Computed values

Task: estimate the ωB97M-V/SMD//B3LYP-D4 with no outer waters result for the aqueous equilibrium [Zn(H2O)6]²⁺ + I⁻ ⇌ [ZnI(H2O)5]⁺ + H2O (remark: this method missed its lab check; the method's mean absolute error on like measurements is 8.1 log units).
Answer: log10 of the complex formation constant at 25 °C 3.3 and standard molar Gibbs energy of reaction at 25 °C -18.9 kJ mol⁻¹

Q: What does ωB97M-V/SMD//B3LYP-D4 with 12 explicit outer waters plus a DLPNO-CCSD(T) correction found without them give for [CdCl(H2O)5]⁺ + Cl⁻ ⇌ [CdCl2(H2O)4] + H2O in water (remark: the same calculation in ωB97M-V/SMD missed its lab check; the method's mean absolute error on like measurements is 2.3 log units)?
A: The log10 of the complex formation constant at 25 °C is -1.4.

Q: What does ωB97M-V/C-PCM//B3LYP-D4 with no outer waters give for [Pd(H2O)4]²⁺ + C6H5N3 ⇌ [Pd(C6H5N3)(H2O)3]²⁺ + H2O in water (ligand, in any protonation state: benzotriazole) (remark: the same calculation in ωB97M-V/SMD missed its lab check)?
A: The log10 of the complex formation constant at 25 °C is 9.9.

Q: What does r2SCAN-D4/SMD//B3LYP-D4 with no outer waters give for the aqueous equilibrium [Au(H2O)2]⁺ + SO4²⁻ ⇌ [Au(SO4)(H2O)]⁻ + H2O (ligand, in any protonation state: sulfate) (remark: the same calculation in ωB97M-V/SMD missed its lab check; the method's mean absolute error on like measurements is 8.8 log units)?
A: The log10 of the complex formation constant at 25 °C is 11.1.